DFT results

With r²SCAN, we obtain for a neutral C vacancy in PbC2N2S2 (C2/c) (28-atom cell) a net spin magnetization integrated over the cell of 2 μ_B and a max. atomic spin moment m_s of 0.573 μ_B.
Calculations on Bi_{S} in triclinic CuMgKS2 (No. 2) (1 of 12 replaced) with r2SCAN+D3(BJ) yield a net spin magnetization integrated over the cell of 1 μ_B and a max. atomic spin moment m_s of 0.175 μ_B.